Calculated properties

We ran r2SCAN ΔSCF on HSE06 geometries on a Si atom (bonded to 3 O at 1.62 to 1.64 Å and 1 Si at 2.53 Å; 1.2 Å from the defect's centre; 3.2 Å into the amorphous SiO2 from the interface) at an O vacancy (charge 0; 2.5 Å into the amorphous SiO2 from the interface) in a stack of model structure 2 for the SiO2-on-Si(001) system (remark: atoms' shifts narrowly missed their lab check; one small model of the interface; the frozen core made Si's shifts 12% too large in test molecules; includes this model's interface dipole) and found that its ΔEB(Si 2p) referenced to the mean EB inside the Si without the defect is 3.38 eV.